Formula, System, Functional, Remark, Adsorption energy (negative if bound) [eV]
"ZrCp(NMe2)3 adsorbed on bare α-quartz SiO2(0001), closed by siloxane bridges", "coverage 0.70 per nm², intact", rev-vdW-DF2//r²SCAN+rVV10, not checked against measurements, -0.57
"TiCp(OMe)3 adsorbed on hydroxylated α-Al2O3(0001), with 15.3 bridging OH per nm²", "coverage 0.73 per nm², intact", r²SCAN+rVV10, not checked against measurements, -1.02
"CHF3 adsorbed on fluorinated monoclinic HfO2(001), with 7.6 bridging F per nm²", "coverage 0.95 per nm², intact", HSE06-D3//r²SCAN+rVV10, "not checked against measurements; one of several forms of this termination; the surface is metastable, as it has a lower form", -0.49